Computed values

GaAlN2 (P4/mmm), +3% uniaxial strain along [100] | r2SCAN (remark: doubtful: the differences between the cells may be largely numerical noise or rounding) | lowest ω_opt(Γ) (< 0 if imaginary): 195.7 cm⁻¹
CdPtH₆ (R-3) | r2SCAN | lowest ω_opt(Γ) (< 0 if imaginary): 25.75 cm⁻¹
spinel CdIn2O4 (Fd-3m), -1% biaxial strain in the (110) plane | PBEsol | lowest ω_opt(Γ) (< 0 if imaginary): 79.00 cm⁻¹
Sr₂MnO₂Cl₂ (I4/mmm), -0.8% uniaxial strain along [001] | r2SCAN | lowest ω_opt(Γ) (< 0 if imaginary): 88.59 cm⁻¹
TiAs2O6H2 (P-3) | HSE06+D3(BJ) | lowest ω_opt(Γ) (< 0 if imaginary): 103.1 cm⁻¹
AuLaO₂ (R-3m) | WC | lowest ω_opt(Γ) (< 0 if imaginary): 82.59 cm⁻¹
Mg2ZnCdSe4 (Cm), +1% biaxial strain in the (010) plane | PBEsol | lowest ω_opt(Γ) (< 0 if imaginary): 43.25 cm⁻¹ | average electronic part of the relative permittivity: 5.982 | directionally averaged long-wavelength refractive index: 2.446
RhGa2 (I4/mcm) | HSE06 (remark: doubtful) | lowest ω_opt(Γ) (< 0 if imaginary): 107.2 cm⁻¹